DFT results

Compound; Symmetry; Case; Method; Result
monoclinic CN₄Nb₄Ti; C2/m; neutral C self-interstitial (Cᵢ), 30 atoms/cell; DFT (PBE); density of states within about 0.4 eV of the Fermi level 0.378 states/eV per atom
tetragonal Cd₃SnTe₄; P4/mmm; In at the Sn position (InSn), 1 in every 4 substituted; DFT (r2SCAN); density of states within about 0.4 eV of the Fermi level 0.198 states/eV per atom
Fe6PtNi; P4/mmm; -; rev-vdW-DF2; "density of states within about 0.4 eV of the Fermi level 1.019 states/eV per atom; spin polarisation near the Fermi level -54.97 %; largest spin moment on one atom 2.752 μB"
rock-salt scandium monophosphide; -; Zr at the Sc position (ZrSc), 6.25% Zr doping; DFT (PBEsol); density of states within about 0.4 eV of the Fermi level 0.154 states/eV per atom